formula	space group	method	result
Li5ReN4	Pmmn	r2SCAN	electron effective mass for density of states calculations 2.1 m_e; effective density of states in the conduction band at 300 K 7.7e+19 cm⁻³; energy difference between the first and second conduction bands 0.28 eV; m_h* 2.2 m_e; effective hole mass for density of states calculations 2.9 m_e; effective density of states in the valence band at 300 K 1.2e+20 cm⁻³
PbO2 (lead dioxide)	I41/amd	r2SCAN	electron effective mass for density of states calculations 0.21 m_e; effective density of states in the conduction band at 300 K 2.5e+18 cm⁻³; energy difference between the first and second conduction bands 3.59 eV; m_h* 2.8 m_e; effective hole mass for density of states calculations 14 m_e; effective density of states in the valence band at 300 K 1.4e+21 cm⁻³
AgGaSiO4	I-4	r2SCAN	electron effective mass for density of states calculations 0.40 m_e; effective density of states in the conduction band at 300 K 6.4e+18 cm⁻³; energy difference between the first and second conduction bands 4.96 eV; m_h* 5.1 m_e; effective hole mass for density of states calculations 15 m_e; effective density of states in the valence band at 300 K 1.4e+21 cm⁻³
C15H11Br2N3Zn	C2/c	r²SCAN+rVV10	electron effective mass for density of states calculations 4.5 m_e; effective density of states in the conduction band at 300 K 2.4e+20 cm⁻³; energy difference between the first and second conduction bands 0.03 eV; m_h* 11 m_e; effective hole mass for density of states calculations 11 m_e; effective density of states in the valence band at 300 K 8.6e+20 cm⁻³
Li4CuAl3O8	R-3m	r2SCAN	electron effective mass for density of states calculations 4.5 m_e; effective density of states in the conduction band at 300 K 2.4e+20 cm⁻³; energy of the next same-spin conduction band above the lowest conduction band 0.20 eV; m_h* 1.7 m_e; effective hole mass for density of states calculations 3.3 m_e; effective density of states in the valence band at 300 K 1.5e+20 cm⁻³
Li3Ba2TaN4	C2/c	r2SCAN	electron effective mass for density of states calculations 3.0 m_e; effective density of states in the conduction band at 300 K 1.3e+20 cm⁻³; energy difference between the first and second conduction bands 0.05 eV; m_h* 2.6 m_e; effective hole mass for density of states calculations 6.1 m_e; effective density of states in the valence band at 300 K 3.8e+20 cm⁻³
Rb2RuCl5F	I4mm	r²SCAN+rVV10	electron effective mass for density of states calculations 19 m_e; effective density of states in the conduction band at 300 K 2.1e+21 cm⁻³; energy of the next same-spin conduction band above the lowest conduction band 0.00 eV; m_h* 2.9 m_e; effective hole mass for density of states calculations 4.1 m_e; effective density of states in the valence band at 300 K 2e+20 cm⁻³
elpasolite Cs2NaTbCl6	-	r²SCAN+rVV10	electron effective mass for density of states calculations 3.6 m_e; effective density of states in the conduction band at 300 K 1.7e+20 cm⁻³; energy difference between the first and second conduction bands 0.00 eV; m_h* 2.4 m_e; effective hole mass for density of states calculations 8.9 m_e; effective density of states in the valence band at 300 K 6.7e+20 cm⁻³
Fr2TlFeO4	I-4	r²SCAN+U	electron effective mass for density of states calculations 0.54 m_e; effective density of states in the conduction band at 300 K 1e+19 cm⁻³; energy of the next same-spin conduction band above the lowest conduction band 0.84 eV; m_h* 9.7 m_e; effective hole mass for density of states calculations 8.9 m_e; effective density of states in the valence band at 300 K 6.7e+20 cm⁻³
Rb2Pt(SeO3)2	C2/m	r²SCAN+rVV10	electron effective mass for density of states calculations 3.2 m_e; effective density of states in the conduction band at 300 K 1.5e+20 cm⁻³; energy difference between the first and second conduction bands 0.98 eV; m_h* 7.8 m_e; effective hole mass for density of states calculations 15 m_e; effective density of states in the valence band at 300 K 1.5e+21 cm⁻³
La3ScAl2O9	P-3m1	r2SCAN	electron effective mass for density of states calculations 1.0 m_e; effective density of states in the conduction band at 300 K 2.5e+19 cm⁻³; energy difference between the first and second conduction bands 0.00 eV; m_h* 1.7 m_e; effective hole mass for density of states calculations 6.3 m_e; effective density of states in the valence band at 300 K 4e+20 cm⁻³
Ag4ZrSe4	I-42m	r²SCAN+rVV10	electron effective mass for density of states calculations 0.34 m_e; effective density of states in the conduction band at 300 K 5e+18 cm⁻³; energy difference between the first and second conduction bands 1.21 eV; m_h* 1.6 m_e; effective hole mass for density of states calculations 4.1 m_e; effective density of states in the valence band at 300 K 2.1e+20 cm⁻³
LiMnFeF6	P321	r²SCAN+U	electron effective mass for density of states calculations 33 m_e; effective density of states in the conduction band at 300 K 4.8e+21 cm⁻³; energy of the next same-spin conduction band above the lowest conduction band 0.00 eV; separation between the spin-up and spin-down conduction band minima 3.16 eV; m_h* 10 m_e; effective hole mass for density of states calculations 6.4 m_e
Ba2Ag8Se7	Pmn21	r2SCAN	electron effective mass for density of states calculations 0.51 m_e; effective density of states in the conduction band at 300 K 9.2e+18 cm⁻³; energy difference between the first and second conduction bands 0.17 eV; m_h* 0.98 m_e; effective hole mass for density of states calculations 1.7 m_e; effective density of states in the valence band at 300 K 5.7e+19 cm⁻³
LiPF6 (lithium hexafluorophosphate)	R-3	r2SCAN	electron effective mass for density of states calculations 0.78 m_e; effective density of states in the conduction band at 300 K 1.7e+19 cm⁻³; energy difference between the first and second conduction bands 3.75 eV; m_h* 27 m_e; energy offset between the first and second valence bands 0.00 eV
TlPuHF6	P1	r2SCAN	electron effective mass for density of states calculations 29 m_e; effective density of states in the conduction band at 300 K 3.9e+21 cm⁻³; energy of the next same-spin conduction band above the lowest conduction band 0.11 eV; separation between the spin-up and spin-down conduction band minima 0.92 eV; m_h* 4.3 m_e; effective hole mass for density of states calculations 3.9 m_e
Na3MgRu2O6	P-1	r2SCAN	electron effective mass for density of states calculations 7.8 m_e; effective density of states in the conduction band at 300 K 5.4e+20 cm⁻³; energy of the next same-spin conduction band above the lowest conduction band 0.31 eV; m_h* 29 m_e; effective hole mass for density of states calculations 21 m_e; effective density of states in the valence band at 300 K 2.4e+21 cm⁻³
Na3NpZr2N6	C2/m	r2SCAN	electron effective mass for density of states calculations 10 m_e; effective density of states in the conduction band at 300 K 8.3e+20 cm⁻³; energy difference between the first and second conduction bands 0.44 eV; m_h* 2.3 m_e; effective hole mass for density of states calculations 3.2 m_e; effective density of states in the valence band at 300 K 1.5e+20 cm⁻³
RbBaYCl6	P-31c	r²SCAN+rVV10	electron effective mass for density of states calculations 6.3 m_e; effective density of states in the conduction band at 300 K 4e+20 cm⁻³; energy difference between the first and second conduction bands 0.00 eV; m_h* 5.0 m_e; effective hole mass for density of states calculations 7.0 m_e; effective density of states in the valence band at 300 K 4.7e+20 cm⁻³
ScRuH3	Cmc21	r2SCAN	electron effective mass for density of states calculations 5.3 m_e; effective density of states in the conduction band at 300 K 3.1e+20 cm⁻³; energy difference between the first and second conduction bands 0.00 eV; m_h* 2.8 m_e; effective hole mass for density of states calculations 5.5 m_e; effective density of states in the valence band at 300 K 3.2e+20 cm⁻³
C20H16F8I4O4	P-1	r²SCAN+rVV10	electron effective mass for density of states calculations 4.6 m_e; effective density of states in the conduction band at 300 K 2.5e+20 cm⁻³; energy difference between the first and second conduction bands 0.01 eV; m_h* 3.1 m_e; effective hole mass for density of states calculations 4.8 m_e; effective density of states in the valence band at 300 K 2.7e+20 cm⁻³
CaBi2ScO6	R3	r2SCAN	electron effective mass for density of states calculations 0.64 m_e; effective density of states in the conduction band at 300 K 1.3e+19 cm⁻³; energy of the next same-spin conduction band above the lowest conduction band 3.75 eV; separation between the spin-up and spin-down conduction band minima 3.34 eV; m_h* 4.7 m_e; effective hole mass for density of states calculations 3.4 m_e
C24H24CoN6O4	P-1	r²SCAN+rVV10	electron effective mass for density of states calculations 6.0 m_e; effective density of states in the conduction band at 300 K 3.7e+20 cm⁻³; energy of the next same-spin conduction band above the lowest conduction band 0.22 eV; separation between the spin-up and spin-down conduction band minima 0.30 eV; m_h* 13 m_e; effective hole mass for density of states calculations 7.6 m_e
CaAg2GeSe4	Pmn21	r²SCAN+rVV10	electron effective mass for density of states calculations 0.20 m_e; effective density of states in the conduction band at 300 K 2.3e+18 cm⁻³; energy difference between the first and second conduction bands 0.82 eV; m_h* 1.5 m_e; effective hole mass for density of states calculations 2.7 m_e; effective density of states in the valence band at 300 K 1.1e+20 cm⁻³
melilite-type Eu2MgSi2O7	-	r2SCAN	electron effective mass for density of states calculations 0.33 m_e; effective density of states in the conduction band at 300 K 4.7e+18 cm⁻³; energy of the next same-spin conduction band above the lowest conduction band 1.45 eV; separation between the spin-up and spin-down conduction band minima 0.29 eV; VB1–VB2 splitting in the spin channel of the VBM 0.00 eV
Ga7S10	R32	r2SCAN	electron effective mass for density of states calculations 2.4 m_e; effective density of states in the conduction band at 300 K 9.6e+19 cm⁻³; energy difference between the first and second conduction bands 0.03 eV; m_h* 7.4 m_e; effective hole mass for density of states calculations 12 m_e; effective density of states in the valence band at 300 K 1.1e+21 cm⁻³
MgZn2CrN4	Pmn21	r2SCAN	electron effective mass for density of states calculations 4.4 m_e; effective density of states in the conduction band at 300 K 2.3e+20 cm⁻³; energy difference between the first and second conduction bands 0.00 eV; m_h* 1.3 m_e; effective hole mass for density of states calculations 1.3 m_e; effective density of states in the valence band at 300 K 3.6e+19 cm⁻³
Fr2CuH3	C2/c	r2SCAN	electron effective mass for density of states calculations 0.70 m_e; effective density of states in the conduction band at 300 K 1.5e+19 cm⁻³; energy difference between the first and second conduction bands 1.36 eV; m_h* 2.8 m_e; effective hole mass for density of states calculations 8.3 m_e; effective density of states in the valence band at 300 K 6e+20 cm⁻³
Cs3Ca2NpS6	C2/m	r²SCAN+rVV10	electron effective mass for density of states calculations 3.4 m_e; effective density of states in the conduction band at 300 K 1.6e+20 cm⁻³; energy of the next same-spin conduction band above the lowest conduction band 0.07 eV; separation between the spin-up and spin-down conduction band minima 0.91 eV; m_h* 7.8 m_e; effective hole mass for density of states calculations 4.5 m_e
Cs2PbZr3O8	R3m	r2SCAN	electron effective mass for density of states calculations 0.71 m_e; effective density of states in the conduction band at 300 K 1.5e+19 cm⁻³; energy difference between the first and second conduction bands 0.24 eV; m_h* 4.2 m_e; effective hole mass for density of states calculations 7.4 m_e; effective density of states in the valence band at 300 K 5.1e+20 cm⁻³
KTlMoCl6	P-31c	r²SCAN+U+rVV10	electron effective mass for density of states calculations 5.2 m_e; effective density of states in the conduction band at 300 K 3e+20 cm⁻³; energy of the next same-spin conduction band above the lowest conduction band 1.16 eV; m_h* 3.1 m_e; effective hole mass for density of states calculations 3.9 m_e; effective density of states in the valence band at 300 K 1.9e+20 cm⁻³
Na3Ca2TaO6	Fddd	r2SCAN	electron effective mass for density of states calculations 1.3 m_e; effective density of states in the conduction band at 300 K 3.6e+19 cm⁻³; energy difference between the first and second conduction bands 0.20 eV; m_h* 4.5 m_e; effective hole mass for density of states calculations 7.8 m_e; effective density of states in the valence band at 300 K 5.4e+20 cm⁻³